Computed values

| crystal | symmetry | system | method | remark | result |
|---|---|---|---|---|---|
| germanium | - | (S_Ge–V_Ge) defect complex, at the measured lattice, charge 0, atom: Ge with 3 Ge at 2.49 to 2.50 Å, 2.0 Å from the defect | r²SCAN ΔSCF | such values missed their lab check; the ground state's spin is unsure; one k-point can split like atoms by about 0.3 eV | EB(Ge 2p) − EB(Ge 2p, perfect crystal) -0.80 eV; Ge 2p initial-state CLS vs. defect-free bulk -0.79 eV; final-state term of the Ge 2p CLS (referenced to the defect-free bulk) -0.01 eV |
| Aurivillius-phase strontium bismuth tantalum oxide | Cmc2₁, #36 | Ru_Bi defect | r²SCAN with HSE06 band edges | a further charge may be stable | lowest stable charge state -1 e |